Simulation summary

At the r²SCAN level, RbAg(NO3)2 in P21/c shows an electron mass (along b) of 1.4 m_e, an electron mass (at 5° from [101]) of 3.2 m_e and an electron mass (at 21° from a) of 6.0 m_e.

According to r²SCAN, monoclinic LiCa2ReN4 in No. 11 has a shear modulus of 34.6 GPa, a Young's modulus of 92.7 GPa, a Poisson ratio of 0.34, a density of 5.16 g/cm³, a hydrostatic bulk modulus of 95.0 GPa and a universal anisotropy index of 11.

At the HSE level, monoclinic NaGdAs2O7 in No. 5 shows a calculated least direct gap of 5.75 eV.

According to r²SCAN, monoclinic BiAu3O6 in No. 12 has a bulk modulus of 106 GPa.

According to r2SCAN+rVV10, C14H18Cl2N2Pd in P-1 has a gap slope with pressure of 36.6 meV/GPa, a calculated gap slope with log volume of -0.39 eV, a calculated least direct gap slope with log volume of -0.53 eV and a hydrostatic bulk modulus of 10.8 GPa.

According to r²SCAN, TiTa4Se8 in P63/mmc has a field gradient Vzz (Ti) of 4.65 ×10²¹ V/m², a field gradient's asymmetry (Ti) of 0.59, a quadrupole coupling size (Ti) of 27.8 MHz and a highest NQR line (Ti) of 5.74 MHz.

At the r2SCAN+rVV10 level, Fr2Mn3S4 in Ibam shows a volume of 26.6 Å³/atom.

At the r²SCAN level, trigonal BaCN2 in No. 152 shows a mean electron mass of 0.73 m_e.

At the r2SCAN+U level, tetragonal Na2UNbO6 in No. 99 shows a net moment of 0.00 μB/atom.

According to r2SCAN shifted to the HSE06 gap + spin-orbit coupling, tetragonal Tl5Se2Br in No. 140 has a refractive index at 589 nm (across c) of 4.44 and a refractive index at 589 nm (along c) of 4.19.

According to r2SCAN + spin-orbit coupling, rhombohedral Y2Te3 in No. 166 has a valence spin splitting of 0.00 meV, a valence spin splitting coefficient α of 0.00 eV Å, a conduction spin splitting of 0.00 meV and a conduction spin splitting coefficient α of 0.00 eV Å.

According to r²SCAN, monoclinic TlCoMnSe3 in No. 11 has a volume of 25.2 Å³/atom.

According to r²SCAN, tetragonal VNi2Al5 in No. 139 has a mean Bader charge (V) of 0.04 e, a mean Bader charge (Ni) of -2.28 e and a mean Bader charge (Al) of 0.90 e.

According to r²SCAN, YScPt2Ga2 in P-3m1 has a reflectance (450 nm) of 41 %, a reflectance (550 nm) of 39 %, a reflectance (633 nm) of 43 % and a reflectance (650 nm) of 45 %.

At the r²SCAN level, Ti3Rh2Sn3 in P-62m shows a states at the Fermi level per eV per atom of its element (Ti 3d) of 1.11, a states at the Fermi level per eV per atom of its element (Rh 4d) of 0.43, a states at the Fermi level per eV per atom of its element (Sn 5s) of 0.045 and a states at the Fermi level per eV per atom of its element (Sn 5p) of 0.25.

According to r²SCAN, rhombohedral SrPd4In2Ga in No. 166 has an electrons per atom (filled shells, Ga 4s) of 1.1, a band centre from the Fermi level (filled shells, Ga 4s) of -7.06 eV, an electrons per atom (filled shells, Ga 4p) of 2.1 and a band centre from the Fermi level (filled shells, Ga 4p) of -4.12 eV.

According to r²SCAN, NaLiZnF4 in Cmcm has a distance to the next valence band of 0.00 eV.

According to r²SCAN, orthorhombic Y7GaS5 in No. 63 has a states at the Fermi level per eV per atom of its element (Y 4d) of 0.80, a states at the Fermi level per eV per atom of its element (Ga 4s) of 0.016, a states at the Fermi level per eV per atom of its element (Ga 4p) of 0.24 and a states at the Fermi level per eV per atom of its element (S 3p) of 0.065.

According to r²SCAN, MgGe2 in R-3m has a reflectance (450 nm) of 50 %, a reflectance (550 nm) of 47 %, a reflectance (633 nm) of 43 % and a reflectance (650 nm) of 43 %.

According to r²SCAN, monoclinic AgZn2WO6 in No. 12 has a mean electron mass of 5.00 m_e.

At the r2SCAN+rVV10 level, AgIn2Po3I in Cm shows a mean electron mass of 0.12 m_e.

According to r2SCAN shifted to the HSE06 gap, orthorhombic Ca3GaP3 in No. 64 has a refractive index at 589 nm (along a) of 3.40, a refractive index at 589 nm (along b) of 3.18 and a refractive index at 589 nm (along c) of 3.26.

According to r²SCAN, monoclinic LaMg3Ir in No. 11 has a mean Bader basin volume (La) of 24.0 Å³, a mean Bader basin volume (Mg) of 16.4 Å³ and a mean Bader basin volume (Ir) of 43.5 Å³.

At the r2SCAN+U level, Na2Mn2CrO6 in C2 shows an other spins edge below the valence band top of 0.44 eV and an other spins edge above the conduction band bottom of 0.17 eV.